First-principles data

a 5-atom Ag cluster on monolayer MoSe2, lowest heaped or upright form by r²SCAN+rVV10 (remark: the program warned about an electronic state) => closest Ag···Ag contact within the cluster 2.67 Å, shortest distance to a surface Se atom 2.67 Å, Bader charge transfer from the cluster to the support (positive when the cluster loses electrons) 0.36 e, net Hirshfeld spin moment of the cluster 0.5 Bohr magnetons, binding energy of the cluster to the surface, relative to the free cluster in the same frozen geometry (positive if bound) 2.30 eV